Calculated properties

GGA-PBEsol run on AgBiSb2Se6, 2D sheet finished: electron band mass = 0.10 mₑ
GLLB-SC run on MoS4Sr [I41/amd] finished: electron band mass = 0.72 mₑ
GGA-PBEsol run on CsKMg2BiSb [Aem2] finished: electron band mass = 0.11 mₑ
HSE06 run on wurtzite TeZn, -2% uniaxial deformation along [11-20] finished: electron band mass = 0.12 mₑ [measured: unstrained TeZn (F-43m): electron mass 0.12 m_e (average weighted mass)]
r²SCAN run on BrCsGeO6 [P312] (remark: doubtful: two programs disagree under PBEsol) finished: electron band mass = 0.75 mₑ
GGA-PBEsol run on Br3CsMn [P63/mmc], (0001) in-plane biaxial strain of +2% (remark: not the ground state) finished: electron band mass = 1.40 mₑ
optB88-vdW run on Mg2CuInS4 [I-42m] finished: electron band mass = 0.20 mₑ
BEEF-vdW run on Br2HK [I4/mcm] finished: electron band mass = 0.38 mₑ
GGA-PBEsol run on Hf2Ge2TiO10 [R3m], on the lattice of Hf2Zr2TiO10 finished: electron band mass = 0.76 mₑ
SCAN+rVV10 run on AgGaS2 [P3m1], -1.5% uniaxial deformation along [11-20] (remark: doubtful: the cells may differ in a second way, such as a distortion that only some of them made, so their differences needn't come from the stated change) finished: electron band mass = 0.46 mₑ
HSE06 run on MgP2Pb [I-42d], under uniaxial strain of +2.4% in the [001] direction, other dimensions fixed finished: electron band mass = 0.10 mₑ
AM05 run on RbCdInCl6 [P312] finished: electron band mass = 0.65 mₑ
PBEsol+D3(BJ) run on Al4GaNP4 [Imm2], +1% uniaxial deformation along [001] finished: electron band mass = 0.19 mₑ
HSE06+D3 run on CCl2Lu2 [R-3m] finished: electron band mass = 0.51 mₑ
mTASK run on AlInMgTe4 [I-4] finished: electron band mass = 0.46 mₑ
LDA run on CsInSe [P4/nmm] finished: electron band mass = 0.39 mₑ
rMS-RPBEl run on ordered RbTe0.75Se0.25 [Pm], (001) in-plane biaxial strain of +1.5% finished: electron band mass = 1.06 mₑ
GGA-PBEsol run on MgPb3SnTe5 [R3m] finished: electron band mass = 0.17 mₑ
rev-vdW-DF2 run on Zr2S3Se [Pm] finished: electron band mass = 0.53 mₑ
r²SCAN run on HgPb2S2Te [I-4m2] finished: electron band mass = 0.82 mₑ
rev-vdW-DF2 run on BiO6Pb2Ta [C2/m], (100) in-plane biaxial strain of -2% finished: electron band mass = 0.47 mₑ
GGA-PBEsol run on ZnSnCl6 [P-3] finished: electron band mass = 0.79 mₑ
GGA-PBEsol run on CaO3P [R-3] finished: electron band mass = 0.45 mₑ
mTASK run on GaMgN3Si [Cc], (001) in-plane biaxial strain of +2% finished: electron band mass = 0.32 mₑ